Calculated properties

| compound | space group | functional | net magnetic moment [μB/atom] |
|---|---|---|---|
| Sn4TeSe7 | R3m | r2SCAN meta-GGA | 0.00 |